Calculations on TiTeSe [#8] with HSE12+SOC (remark: doubtful: it includes the strain energy of another functional's geometry) yield a mixing enthalpy with respect to P-3m1 TiTe2 and P-3m1 TiSe2 of 8.358 meV atom⁻¹.